Calculated properties

monoclinic Rh2Pt6Cu (C2/m, monoclinic) / r²SCAN / states at the Fermi level per eV per atom of its element (Rh 4d) 1.69 / states at the Fermi level per eV per atom of its element (Pt 5d) 1.02 / states at the Fermi level per eV per atom of its element (Cu 3d) 0.36
monoclinic Pd3Pt3Au2 (C2/m, monoclinic) / r²SCAN / nearest neighbours (Pt–Pt) 2.67 Å / nearest neighbours (Pd–Pt) 2.78 Å / nearest neighbours (Pd–Au) 2.80 Å / nearest neighbours (Pd–Pd) 2.80 Å
monoclinic C2H6Zn (P21/c, monoclinic) / r²SCAN+rVV10 / nearest neighbours (C–H) 1.09 Å / nearest neighbours (Zn–C) 1.93 Å
SrFeN3 (Cmcm) / GW (G₀W₀@HSE06) / theoretical least direct gap 1.87 eV / theoretical band gap with spin-orbit coupling 1.61 eV / quasiparticle weight at valence top 0.74 / quasiparticle weight at conduction bottom 0.72
Li2La2O2TeSe (P4mm) / r²SCAN + SOC / r2SCAN gap with the coupling 2.54 eV
rhombohedral Mg6Zn7 (R-3m, rhombohedral) / r²SCAN / interband ε2 (3 eV) 7.2 / interband ε2 (5 eV) 1.5
tetragonal MgCo2Si (P4/mmm, tetragonal) / r²SCAN / reflectance (450 nm) 45 % / reflectance (550 nm) 55 % / reflectance (633 nm) 57 % / reflectance (650 nm) 57 %
Mg9Ag11Al4 (Cmmm) / r²SCAN / mean Bader charge (Mg) 1.53 e / mean Bader charge (Ag) -1.51 e / mean Bader charge (Al) 0.70 e